wurtzite CdSe (space group P63mc); LAK; calculated minimum direct band gap: 1.643 eV; vs experiment: band gap 1.7 eV (hexagonal)
WS2 (tungsten sulfide), neutral sulfur on the tungsten site (SW) in a sheet, supercell of 36 atoms; HSE (remark: doubtful); calculated largest Eg near the Fermi energy: 0.881 eV
YSc4AlN6 (space group Pm); GGA-PBE; ΔE_mix vs. P2/m YSc5N6 and P2/m YAl5N6: 53.52 meV/atom
Bi2BrI5, sheet; PBE+D3(BJ) (remark: doubtful: it includes the strain energy of another functional's geometry); E_f: -0.7 eV/atom
Al6Ga2PAs7 (space group Cm, monoclinic); MACE-MPA-0 (machine-learned potential); E_f: -0.5 eV/atom
PbCdSeTe (space group R3m, rhombohedral), phosphorus dopant on a tellurium site (PTe), biaxially strained by +3% in the ordered crystal's own (0001) plane, 1 out of 7; GGA-PBE (remark: doubtful: it includes the strain energy of another functional's geometry); substitution energy: 1.3 eV
Ga5P2As3 (space group R3m, rhombohedral), (11-20)-oriented surface, t_film = 7.9 Å; PBE+D3(BJ); electron affinity: 4.0 eV
CrMnO4 (space group Cmmm), neutral O vacancy (next to 2 Cr and 1 Mn), 24-atom cell; GGA-PBEsol; average outward relaxation of the first-neighbor shell around the defect: 0.116 Å; maximum change in position of a host atom: 0.181 Å
CdZn2O3 (cadmium zinc oxide) (space group P2_1, monoclinic), gallium dopant on a zinc site (GaZn) (site 2 of 2), substituted fraction x = 1/8; r²SCAN; substitution energy: -0.6 eV
Mo4S6TeSe, freestanding sheet; r²SCAN (remark: doubtful); ionization energy: 6.0 eV
Na2LiF3 (space group P-3m1), (10-10) surface, 8.2 Å film; PBE+D4 (remark: doubtful: it includes the strain energy of another functional's geometry); surface energy γ: 0.7 J/m²
chalcopyrite CuGaSe2 (space group I-42d, tetragonal), (1 1 0)-oriented surface, t_film = 7.8 Å; DFT-LDA; ionization energy: 5.3 eV
ThS3 (space group P21/m); r²SCAN+D3(BJ); Voigt–Reuss–Hill shear modulus: 18.56 GPa; E_Hill: 47.28 GPa; ν (Hill average): 0.274
HfO2 (space group Pca21), (100) surface, 7.8 Å film; optB86b-vdW; ionization energy: 7.4 eV
α-cristobalite SiO2, (0 0 1)-oriented surface, t_film = 8.7 Å; GGA-PBE; electron affinity: 4.5 eV; vs experiment: SiO2 (amorphous): electron affinity 0.9 eV (300 K, approximate)
In2AlN3 (indium aluminum nitride) (space group Cmc2_1, orthorhombic), neutral vacancy on the indium sublattice (VIn) (site 2 of 2), supercell of 24 atoms; GGA-PBEsol; total spin magnetic moment of the cell: 3.001 μB